Computed values

Ba2TiSnO6 (Fm-3m) was studied in optB86b-vdW, where its computed VBM–CBM gap equals 2.85 eV.
The (100) facet of C54 TiGe₂ (6.3 Å film) was studied in PW91, where its E_vac − EF equals 4.08 eV.
Within DFT-r2SCAN, SnPb₂SiCGe₃ (Amm2, orthorhombic) is found to have a density of states N(E) averaged over approximately EF ± 0.4 eV of 0.132 states/eV per atom and a SnSi₃CGe₃–SnPb₃CGe₃ mixing energy (Amm2 endmembers as reference) of 7.841 meV/atom.
Within rev-vdW-DF2, an As substitutional on Te (As_Te) (site 5 of 5) in In₃GaGeTe₅ (C2, monoclinic) (1 in 15) is found to have a density of states N(E) averaged over approximately EF ± 0.4 eV of 0.390 states/eV per atom.
ordered Sn₀.₂₅Ge₀.₇₅O₂ (C2/m, monoclinic) was studied in DFT-r2SCAN, where its mean bond length at the Ge site for 6-fold coordination equals 1.905 Å.
MnSe (R-3m) was studied in DFT-PBE, where its maximum local spin moment equals 4.055 μB.
Within r2SCANh, HfZrTi₂O₈ (P1, triclinic) is found to have a computed VBM–CBM gap of 3.79 eV.
A neutral Zn vacancy defect (Vac_Zn) in ordered Cd₀.₅Zn₀.₅O (Pmn2₁, orthorhombic) (32-atom cell) was studied in r2SCAN+rVV10, where its net magnetic moment of the simulation cell (spin only) equals 1.919 μB and its maximum local spin moment equals 0.252 μB.